Computed values

La2YSb3 (Immm) by r2SCAN+rVV10 => DOS at the Fermi level 0.094 per eV per atom
Gd2(C2O4)(HPO3)2·4H2O (No. 2) by r²SCAN => E_f -1.8 eV/atom